Computed values

Q: What does r²SCAN+rVV10 give for ZrO$_2$ in the tetragonal P42/nmc structure with Ta replacing 3.12% of the cations and N replacing 1.56% of the anions (fully relaxed Zr$_{31}$TaO$_{63}$N supercell, one special quasi-random structure)?
A: The mean Bader charge of Ta is 2.89 e, the mean Bader charge of Zr is 2.70 e, the mean Bader charge of O is -1.35 e and the mean Bader charge of N is -1.62 e.

Task: estimate the r²SCAN+rVV10 result for ZrO$_2$:Ca,Ta (3.12 and 6.25 cat%, respectively) in the monoclinic P21/c phase (fully relaxed Zr$_{29}$Ta$_2$CaO$_{64}$ supercell, one special quasi-random structure).
Answer: mean Bader charge of Ta 3.04 e, mean Bader charge of Zr 2.68 e, mean Bader charge of Ca 1.58 e and mean Bader charge of O -1.33 e

Task: estimate the r²SCAN result for tantalum nitride [P$\bar{6}$2m, no. 189].
Answer: mean Bader charge of Ta 1.67 e and mean Bader charge of N -1.67 e

Q: What does r²SCAN give for the tantalum nitride Ta$_4$N$_3$ [I4/mmm, no. 139] (alloy with ordered site occupancies)?
A: The mean Bader charge of Ta is 1.41 e and the mean Bader charge of N is -1.89 e.

Task: estimate the r²SCAN+rVV10 result for polar orthorhombic (Pca21) HfO2 with Ta on 12.5% of the cation sites and compensating vacancies on 3.12% of the cation sites (stress-free, one quasi-random Hf27Ta4O64 cell).
Answer: mean Bader charge of Ta 3.04 e, mean Bader charge of Hf 2.73 e and mean Bader charge of O -1.34 e

Task: estimate the r²SCAN result for a random bcc W0.5Ta0.5 alloy.
Answer: mean Bader charge of Ta 0.44 e and mean Bader charge of W -0.44 e

Q: What does r²SCAN+rVV10 give for polar Pca2₁ ZrO$_2$ with cation-site Ta and anion-site N fractions of 12.5% and 6.25% respectively (fully relaxed Zr$_{28}$Ta$_4$O$_{60}$N$_4$ supercell, one special quasi-random structure)?
A: The mean Bader charge of Ta is 2.94 e, the mean Bader charge of Zr is 2.68 e, the mean Bader charge of O is -1.34 e and the mean Bader charge of N is -1.62 e.